tetragonal Nb₄Mn (I4/m) was studied in vdW-DF-cx, where its density of states within about 0.2 eV of the Fermi level equals 0.912 states/eV per atom.

Cu2HfP2 (P-3m1) was studied in PBEsol, where its density of states within about 0.2 eV of the Fermi level equals 0.129 states/eV per atom, its shear modulus (Hill average) equals 66.62 GPa, its Young's modulus (Hill average) equals 173.9 GPa, its elastic constant C11 equals 257.6 GPa, its elastic constant C12 equals 97.20 GPa and its elastic constant C13 equals 96.39 GPa.

Within r2SCAN, rhombohedral Ba₂Rh₂Al (R3̄m) is found to have a density of states within about 0.2 eV of the Fermi level of 0.651 states/eV per atom.

Within PBEsol, orthorhombic Sc₂SiGe (Amm2) (under +2.25% shear between [010] and [001]) is found to have a density of states within about 0.2 eV of the Fermi level of 0.508 states/eV per atom, a mean Fermi velocity of 4.385 10⁵ m/s, an energy relative to the unstrained cell of 1.745 meV/atom and a shear stress of 1.368 GPa.